r²SCAN+rVV10 on rev-vdW-DF2 geometries predicts that an ordered monolayer of the alcohol C12H26O (R-OH → RO* + H*, R = dodecyl, H* on a surface anion) on clean (001) surface of monoclinic ZrO2 (remark: this kind of calculation missed its lab check; at one density or more, includes a rearrangement of the surface) has an optimal packing density in terms of energy per molecule, comparing 2.48 and 3.73 of 3.73 molecules/nm².